First-principles data

In diffusion in fcc Cu (bulk)
functional: RPBE
remark: the same calculation in r2SCAN missed its lab check
Q (formation + migration): 1.46 eV

bulk diffusion of hydrogen in bcc molybdenum
functional: DFT (r2SCAN)
remark: this method missed its lab check
Q (formation + migration): 0.17 eV

Ge diffusion in bulk fcc Al
functional: DFT (r2SCAN)
remark: this method missed its lab check
Q (formation + migration): 1.37 eV

bulk diffusion of titanium in bcc tungsten
functional: DFT (r2SCAN)
remark: this method missed its lab check
Q (formation + migration): 5.57 eV